- (111̄)-oriented Ba₂O₆SrTe surface (C2/m), O-terminated, with 2 Ba beneath, from the bulk band edges: r2SCAN EA 0.22 eV
- Na2PdO2 (Immm), O vacancy: r2SCAN with HSE06 band edges full width at half maximum of the emission band at 300 K for hole capture at charge -1 0.46 eV
- 4H-CSi (P6₃mc), carbon-on-silicon antisite paired with silicon-site gallium: r2SCAN (-/0) CTL above the VBM 0.22 eV
- (104)-oriented ordered Ta₀.₂₅Nb₀.₇₅Ru surface (P4/mmm), terminated by 2 Ru, with TaNb₃ beneath: r2SCAN vacuum work function 4.46 eV
- (100)-oriented AuK₂Sb surface (Cmcm), K-terminated, with AuSb beneath: r2SCAN+rVV10 half the trace of the surface stress tensor (tensile positive) 0.4 N/m
- Si2N2O (Cmc21), F on O's site next to a vacancy of N: HSE06 (remark: F_O–v_N can rearrange into a lower defect; v_N(+3) can rearrange into a lower defect; v_N can rearrange into a lower defect) pairing energy (isolated defects minus complex) for p-type limit, E_F = E_v -1.33 eV
- ordered Hf₀.₅Ti₀.₅O₂ (P1̄), oxygen-site fluorine, site 2i at 0.22 0.08 0.88: HSE06 (0/+) CTL above the VBM 3.69 eV, (0/+) CTL below the CBM 1.27 eV
- As₃Se₄ (R3̄m): r2SCAN+rVV10 exfoliation energy per unit area 21.1 meV/Å², E_exf per atom 40 meV atom⁻¹, N(E_F) of the monolayer 0.44 per eV per atom, monolayer WF 4.49 eV, geometric thickness of one layer (without vdW radii) 9.28 Å
- Mg₂N₂Sr (P3̄m1), neutral strontium vacancy, Sr-rich: r2SCAN formation energy without structural relaxation 6.34 eV, total moment difference (final − initial) 0.0 Bohr magnetons
- monoclinic O₂Zr (P2₁/c), zirconium-site yttrium paired with zirconium-site yttrium: HSE06 (remark: the host may rearrange around Y_Zr–Y_Zr(+2); the host may rearrange around Y_Zr(+1)) pairing energy (isolated defects minus complex) for (Y_Zr-Y_Zr)•• formed from Y_Zr• + Y_Zr• 1.22 eV
- parawollastonite (CaO₃Si), oxygen vacancy, site 4e at 0.24 0.63 0.01, in the growth that favours it most: r2SCAN with HSE06 band edges formation energy in the +2 charge state with the Fermi level at the valence band maximum -5.58 eV, formation energy in the +1 charge state with the Fermi level at the valence band maximum -1.59 eV, formation energy in the 0 charge state with the Fermi level at the valence band maximum 1.29 eV, formation energy in the -1 charge state with the Fermi level at the valence band maximum 7.79 eV, formation energy in the -2 charge state with the Fermi level at the valence band maximum 14.99 eV
- TiGeO4 (I-4m2), (112) surface, ending in 2 O over TiGe, from the bulk band edges: r2SCAN valence band maximum below the vacuum level 8.40 eV